Simulation summary

Calculations on tetragonal BaAl2 [P4/nmm, No. 129] with DFT (PBEsol) yield a bulk modulus of 29 GPa. With SevenNet-l3i5 (machine-learned potential), we obtain for hexagonal Mg4AsI5 [P-62m, No. 189] a shear modulus (Hill average) of 6.78 GPa, a Young's modulus (Hill average) of 18.60 GPa, an elastic constant C11 of 28.67 GPa, an elastic constant C12 of 25.26 GPa, an elastic constant C13 of 13.85 GPa and an elastic constant C33 of 56.27 GPa. Calculations on cubic BiGaH6 [Fm-3m, No. 225] with DFT (PBEsol) yield a volume of 14 Å³ per atom. With PBE+D3(BJ), we obtain for monoclinic ordered W0.25Mo0.75S1.5Se0.5 [Cm, No. 8] a hole mass (harmonic mean over directions) of 0.759 m_e.